crystal & symmetry & case & theory & result \\
\hline
ordered WS0.5Se1.5 & P2/m & (001) plane strained biaxially by -1% & PBE & calculated smallest direct gap 1.071 eV \\
Ti2WMoAl12 & I4/mmm & at 9 GPa & PBEsol & density of states within about 0.4 eV of the Fermi level 0.310 states/eV per atom \\